Calculated properties

At the DFT (PBE) level, In2Ga2N3As (Cm) shows a density of electronic states g(E) within roughly 0.4 eV on either side of the Fermi level of 0.120 states/eV per atom.